Computed values

Task: estimate the rev-vdW-DF2 result for the dissociation of adsorbed Al(CH₃)Cl₂ into adsorbed Al(CH₃)Cl and Cl on Al/Co-terminated CoAl(110) with 13.2 preadsorbed Al atoms per nm² (0.91 nm² cell) (remark: the saddle has no imaginary mode on a rigid slab; a reactant or product has no intact minimum; further bonds break past the saddle).
Answer: transition-state Al–Cl bond length for the bond being broken 3.81 angstrom, net adsorbate charge at the transition state from Bader analysis -1.28 e and ZPE correction to Ea,fwd 0.00 eV

Q: What does rev-vdW-DF2 give for the reaction AlCl3* → AlCl2* + Cl* on Al-terminated RuAl(100) precovered with 2.5 acac per nm² (1.61 nm² cell, acac: acetylacetonate) (remark: the saddle has no imaginary mode on a rigid slab)?
A: The transition-state Al–Cl bond length for the bond being broken is 4.28 angstrom, the net adsorbate charge at the transition state from Bader analysis is -0.06 e and the ZPE correction to Ea,fwd is 0.00 eV.

Task: estimate the rev-vdW-DF2 result for adsorbed AlCl₂I → adsorbed AlClI + adsorbed Cl on θ-CuAl₂(101) with Al/Cu termination.
Answer: transition-state Al–Cl bond length for the bond being broken 3.05 angstrom, absolute value of the transition-state imaginary frequency, frozen slab 83 1/cm, net adsorbate charge at the transition state from Bader analysis -0.42 e and ZPE correction to Ea,fwd -0.01 eV